Computed values

Cl-terminated Si(001)-(2×1) with rebonded SB steps, reaction H2(g) + Cl* → H* + HCl(g) (exchange with a surface group; the two bonds swap partners) at a surface Si atom that is rebonded to a step, 4.73 nm² simulation cell by ωB97M-V//r²SCAN+rVV10 (remark: not checked against measurements) -> transition-state energy relative to the adsorbed state 2.11 eV, ETS relative to separated reactants 1.97 eV, barrier for the back reaction of the adsorbed products 1.25 eV
amorphous SiO₂ with 4.1 OH/nm², reaction O-H* + Ru(cymene)(chd) → O-Ru(chd)(cymene·H)* (Ru(cymene)(chd) = (1,3-cyclohexadiene)(p-cymene)ruthenium), 1.45 nm² periodic slab model by optB88-vdW//r²SCAN+rVV10 (remark: r2SCAN+rVV10 missed its lab check on barriers; a lower path may exist; one patch of a glass that a learned potential made; the adsorbed and transition states count from slightly different forms of the surface; the reference surface relaxed to a lower form; the slab has a lower form) -> ΔE‡ (from the adsorbed state) 1.49 eV
bare TiN(100) surface, reaction HfCl4 → HfCl3* + Cl* at a full inhibitor layer of bis(dimethylamino)dimethylsilane (bound by SiMe2(NMe2)2 → SiC4H12N* + C2H6N*; 1.1 per nm²), 1.78 nm² periodic slab model by optB88-vdW//r²SCAN+rVV10 (remark: not checked against measurements; its electronic state is in doubt) -> ΔE‡ (from the adsorbed state) 0.64 eV
amorphous Si₃N₄ with F and NH surface densities of 4.3 and 4.3 nm⁻², respectively, etch step (*N)3SiF + HF(g) → (*N)2SiF2 + *NH (HF breaking the Si-N back bond), site: Si, initial bonds: F 1.58 Å, N 1.73 Å, N 1.77 Å, N 1.80 Å, bond broken: 1.80 Å, cell area: 1.16 nm² by HSE06-D3(BJ)//r²SCAN+rVV10 (remark: r2SCAN+rVV10 missed its lab check on barriers; its edge-sharing tetrahedra may be unusually reactive; one patch of a glass that a learned potential made; one site of one small amorphous model; the surface is metastable, as it has a lower form) -> intrinsic activation barrier (referenced to the adsorbed reactants) 1.13 eV, TS energy relative to isolated reactants 0.66 eV, reverse activation energy 2.57 eV
Si₀.₅Ge₀.₅(100)-2×1 capped with one F per dimer atom, etch step (*Ge)2(*SiF)GeF + HF(g) → (*Ge)2GeF2 + *SiHF (HF breaking the Ge-Si dimer bond), in-plane supercell area: 1.22 nm2 by RPBE//r²SCAN+rVV10 (remark: r2SCAN+rVV10 missed its lab check on barriers; one random arrangement of the alloy) -> ΔE‡ relative to the adsorbed state 1.44 eV, transition state energy with respect to the separated reactants 1.43 eV, reverse activation energy 1.65 eV
hydroxylated monoclinic HfO2(-111), with 2.3 terminal OH and 2.3 bridging OH per nm², reaction O-H* + Si(OEt)4 → O-Si(OEt)3* + EtOH (first ligand exchange), 1.31 nm² cell by rev-vdW-DF2//r²SCAN+rVV10 (remark: r2SCAN+rVV10 missed its lab check on barriers) -> transition-state energy relative to the adsorbed state 0.56 eV, ETS relative to separated reactants -1.49 eV, barrier for the back reaction of the adsorbed products 0.62 eV, ΔE‡_overall, largest rise from any state to a subsequent one, desorption step included 0.77 eV
Ge(110):Cl, reaction GeH4(g) + Cl* → H* + GeH3Cl(g) (exchange with a surface group; the two bonds swap partners) at a surface Ge atom, 1.36 nm² simulation cell by r²SCAN+rVV10 (remark: not checked against measurements; includes the strain of a crowded layer) -> transition-state energy relative to the adsorbed state 1.91 eV, ETS relative to separated reactants 1.70 eV, barrier for the back reaction of the adsorbed products 0.88 eV
fluorinated α-Al2O3(0001), with 15.3 bridging F per nm², etch step *AlF3 + HCl(g) → *AlF3-Cl + H (on 1 O) (HCl splitting its H-Cl bond), in-plane supercell area: 1.37 nm2 by ωB97M-V//r²SCAN+rVV10 (remark: not checked against measurements; a lower path may exist; a surface atom is also pulled from its site) -> ΔE‡ relative to the adsorbed state 4.63 eV, transition state energy with respect to the separated reactants 4.49 eV, overall barrier (largest rise from any state to a later one) 4.63 eV
pristine Mo(110), reaction C2H5S* → C2H4 + SH* at a full inhibitor layer of diethyl sulfide (bound by Et2S → C2H5S* + C2H5*; 2.6 per nm²), 1.54 nm² periodic slab model by RPBE//r²SCAN+rVV10 (remark: r2SCAN+rVV10 missed its lab check on layers' densities and losses; a higher saddle may lie on the way; the reference surface relaxed to a lower form; the saddle may be that of another motion) -> activation energy barrier 1.22 eV